Calculated properties

At the HSE06 on r2SCAN geometries level, the 96 O atoms in amorphous indium zinc oxide with an atomic In:Zn ratio of 2:1 (defect-free, quenched sample 2) (remark: such values missed their lab check; a learned potential made the glass) shows a site-averaged absolute value of C_Q for ¹⁷O (all O sites) of 2.79 MHz, a mean abs(C_Q) of ¹⁷O (20 sites, O–metal CN = 3) of 4.41 MHz and a mean abs(C_Q) of ¹⁷O (75 sites, O–metal CN = 4) of 2.35 MHz.
According to optB88-vdW//rev-vdW-DF2, SiSiSi(a) → Si2(a) + Si(a) on the Ru(10-15) facet (remark: not checked against measurements; an adsorbate's atoms are at most weakly bonded to each other) has a ΔE_r (each adsorbed species calculated separately) of -0.22 eV.
At the optB86b-vdW level, single-layer WSe2 stacked on polar single-layer Ga2Se3 with the α-In2Se3 structure (2×2 on √3×√3 cells, rotated by 30°, the polar layer strained to fit, the polar layer's dipole towards WSe2, which lies on its fourfold side) (remark: not checked against measurements) shows a layer-layer binding energy of 18.24 meV/Å^2 and an interlayer gap Δz between the interfacial atomic planes of 3.480 angstrom.
At the transition-state theory on r2SCAN+rVV10 level, the etch step F2(g) → F (on a further Si and a further Ge) + F (on its neighbour Ge), with the surface's Si-Ge parted (the first reaction of F2 near the Ge-Ge back bond of (*Ge)2(*SiF)GeF) on Si0.5Ge0.5(100)-(2×1), with one F on each dimer atom (1.22 nm² cell) (remark: this method missed its lab check on barriers; another bond may react more easily; one random arrangement of the alloy) shows a log10 of the reaction rate per free site (s⁻¹) from the gas at 1 Torr and 600 °C of 4.3, a log10 of the rate coefficient in s⁻¹ for crossing the activation barrier from the adsorbed state, 25 °C of 11.8, a log10 of the rate coefficient in s⁻¹ for crossing the activation barrier from the adsorbed state, 250 °C of 12.1 and a log10 of the rate coefficient in s⁻¹ for crossing the activation barrier from the adsorbed state, 600 °C of 12.3.
At the r2SCAN level, the C(i)-Sc(Si) complex in 4H-silicon carbide (4H polytype, charge +1, Cs symmetry, atom: the defect's C, with 1 C, 1 Si and 1 Sc as neighbours) shows an on-site force constant along the stiffest axis (all other atoms fixed) of 72.3 eV/Å², an on-site force constant along the intermediate principal axis (all other atoms fixed) of 15.7 eV/Å² and a lowest eigenvalue of the single-atom Hessian (all other atoms frozen) of 6.11 eV/Å².
At the optB88-vdW//r2SCAN+rVV10 level, tetrakis(dimethylamido)hafnium adsorbed on a full inhibitor layer of pyrrole (bound by pyrrole + OH* → C4H4N* + H2O; 3.3 per nm²), less one molecule per cell, on amorphous HfO2 surface bearing 6.7 OH groups per nm² (1.19 nm² cell) (remark: not checked against measurements; one patch of a glass that a learned potential made) shows a molecular adsorption energy (negative if bound) of -1.41 eV.
At the transition-state theory on RPBE//r2SCAN+rVV10 level, the etch step Cl2(g) → Cl (on a further H) + Cl (on the site's own Si and its neighbour Si), with the surface's Si-Si (the named bond) and Si-H parted, which frees HCl (the first reaction of Cl2 near the Si-Si chain bond of (*Si)(*SiH)SiCl2; once the site has reacted with 1 HCl) on H-terminated Si(110) (one H per surface Si atom) (1.25 nm² cell) (remark: r2SCAN+rVV10 missed its lab check on barriers; another bond may react more easily) shows a log10 of the reaction rate per free site in s⁻¹ from the gas phase at 1 Torr and 25 °C of -9.6, a log10 of the reaction rate per free site in s⁻¹ from the gas phase at 1 Torr and 250 °C of -4.3 and a log10 of the reaction rate per free site in s⁻¹ from the gas phase at 1 Torr and 600 °C of -1.4.
At the ωB97M(2)//PBE0-D3(BJ) level, the gas-phase reaction Al(CH3O)Cl2 → AlCl2 + CH3O (remark: not checked against measurements) shows a molar enthalpy of reaction at 298 K of 469.2 kJ mol⁻¹.
At the r2SCAN+rVV10 level, Zr in place of Hf at the 180° domain wall on (010) in polar orthorhombic (Pca21) HfO2 (with the tetragonal pattern reversed and the polar layers in register, which is locally Pbca, charge 0, defect at (0, 0, 0) of the non-polar parent's cell, one defect per 53 Å² of wall, wall moving with oxygen crossing the cation plane) (remark: not checked against measurements) shows an energy barrier for the domain wall to step through the defect in the easier direction of 0.826 eV, a harder-direction activation barrier for a domain-wall step across the defect of 0.833 eV, an overall activation energy for the domain wall to cross the defect, easier direction of 0.833 eV, an E_a for domain-wall motion past the defect (overall, hard direction) of 0.835 eV and a domain-wall propagation barrier in the absence of the defect, at equal wall area of 0.826 eV.
At the PBEsol + Boltzmann transport level, bare, step-free C2/m CuAl(001) surface with Al as the terminating layer (cut with its top layer 0.22 Å above the next (Al) layer, termination variant 1, primitive surface cell, cell with β = 125°) (remark: the same calculation in r2SCAN missed its lab check on pure metals; the bare face reconstructs in a wider cell) shows a surface diffuseness 1 − p (0 = fully specular) of 0.464, a dρ/d(1/t) per surface in the thick-film limit, averaged over transport directions of 10.76 μΩ cm nm, a surface-scattering contribution to the resistivity–thickness product per surface, thick-film limit, current along [010] of 5.38 μΩ cm nm, a surface-scattering contribution to the resistivity–thickness product per surface, thick-film limit, current along [100] of 16.05 μΩ cm nm, a diffuse scattering fraction 1 - p before relaxation (0 for specular scattering) of 0.455 and a Δρ·d per surface, thick-film limit, p = 0 of 23.19 μΩ cm nm.
According to HSE06, YPd2Si in Pnma (r2SCAN structure, axes c < b < a) has a Fermi velocity averaged over the Fermi surface of 4.40 ×10⁵ m/s.
According to LAK on r2SCAN geometries, an O atom (bonded to 2 Ga and 1 Zn; 2.79 Å from the defect) at an O vacancy holding two H (charge 0; as two H on metals; the missing O was bonded to 1 In, 1 Ga and 2 Zn; nearest metals Ga at 1.9 Å, Zn at 2.2 Å, In at 2.4 Å, Zn at 2.5 Å and Ga at 3.5 Å) in amorphous InGaZnO4 (cooled at 3 K/ps) (remark: such values missed their lab check; a learned potential made the glass) has a ¹⁷O NMR quadrupolar coupling parameter C_Q of 4.31 MHz.
At the HSE06-D3(BJ)//r2SCAN+rVV10 level, the reaction O-Zr(C5H5)(NMe2)2* + O3 → O-Zr(C5H5)(NMe2)(NMeCH2-OOOH)* (oxidant's insertion; following O-H* + ZrCp(NMe2)3 → O-Zr(C5H5)(NMe2)2* + HNMe2; the grafted Zr is bonded to one O of the surface) on α-cristobalite SiO2(101) with 4.9 single silanols per nm² (1.63 nm² cell) (remark: not checked against measurements) shows a product energy referenced to the separated reactants of -2.14 eV and a reaction energy relative to the separated reactants, product at the best site found of -2.60 eV.
According to PBE0-D3(BJ)/SMD//B3LYP-D4, the aqueous hydrolysis of the silicon model compound Si(OH)3-SiH2OH at the Si-Si bond (3 further explicit waters, in pure water, associative path) (remark: this method missed its lab check) has a Gibbs free energy of the reactant complex relative to the separated reactants at 25 °C of -2.9 kJ mol⁻¹, a G_rel of the 1st intermediate (adduct, T = 25 °C, referenced to separated reactants) of 79.3 kJ mol⁻¹, a Gibbs free energy change from the separated reactants to the second intermediate, an adduct, at 25 °C of 48.1 kJ mol⁻¹, a Gibbs energy of the third transition state relative to the separated reactants (Si-Si breaks and H transfer, 25 °C) of 103.8 kJ/mol, an INT3 free energy at 25 °C referenced to infinitely separated reactants (after bond scission, with a new group on the reaction center) of 61.3 kJ mol⁻¹ and a Gibbs free energy change at 25 °C from the separated reactants to transition state 4 (in which 3 H transfers occur) of 67.6 kJ mol⁻¹.
At the rev-vdW-DF2 level, Si substituting for one Rh atom at a depth of 1.8 Å in Rh(100) shows a height of the silicon atom over the uppermost atoms of the pristine surface of -1.81 angstrom, a Si off-centering distance of 0.02 angstrom, a distance between Si and the closest Rh atom of 2.56 angstrom, a partial charge on Si from Bader analysis of 0.81 e and a largest atomic displacement in the host lattice of 0.07 angstrom.
At the HISS level, a vacancy of O in HfSiO4 in I41/amd (net spin 0 μB at charge -2 and 1 μB at charge -3) (remark: the spin is unsure; a lower electronic state was found; such values missed their lab check) shows a relaxation energy in charge state -2, from the equilibrium geometry of charge state -3 of 0.98 eV, a Huang-Rhys parameter for charge state -2, from the relaxed geometry of charge state -3 of 20, an effective vibrational energy ħΩ of the charge -2 state along the -2/-3 configuration coordinate of 40 meV, a relaxation energy in charge state -3, from the equilibrium geometry of charge state -2 of 0.90 eV, a Huang-Rhys parameter for charge state -3, from the relaxed geometry of charge state -2 of 18 and an effective vibrational energy ħΩ of the charge -3 state along the -2/-3 configuration coordinate of 39 meV.